We ran ωB97X-D3(BJ) on the gas-phase reaction RhF$_6$ + H$_2$O$_2$ → Rh(OOH)F$_5$ + HF and found that its d(Rh-F) for the reacting bond of reactant 1 is 1.81 Å, its first-reactant Mayer bond order for the Rh–F bond that undergoes reaction is 0.90, its q$_{Hirshfeld}$(Rh) in the first reactant is 1.05 e, its R_H–O (reacting bond in reactant 2) is 0.97 Å and its Mayer's bond order for the reacting hydrogen-oxygen bond in the second-listed reactant is 0.98.
We ran ωB97X-D3(BJ) on the transition state of the gas-phase protolysis Rh(NH2)2F4 + NH3 → Rh(NH2)3F3 + HF (doublet path) (remark: spin-contaminated) and found that its length of the Rh-F bond being cleaved is 2.30 Å, its MBO of the breaking Rh–F bond is 0.40, its length of the H-N bond being cleaved is 1.23 Å, its MBO of the breaking H–N bond is 0.51, its d(Rh–N) of the forming bond is 2.01 Å and its Mayer bond order (MBO) of the Rh–N bond being formed is 0.82.